## bilayer of WSiGeN4 (N-Ge-N-W-N-Si-N from the bottom) on MoSi2N4 with its upper layer shifted 7/12 of the cell's long diagonal from AbBcBbA AbBcBbA stacking, sites lettered from the bottom, anions in capitals, strained to a common lattice, AbBcBbA BcCaCcB is at 1/3
r2SCAN+rVV10 results
remark: not checked against measurements
energy relative to AbBcBbA BcCaCcB stacking: 11.03 meV per unit cell
interlayer spacing between the facing atomic planes: 2.971 Å
electrostatic potential step (vacuum above minus below): 493.2 mV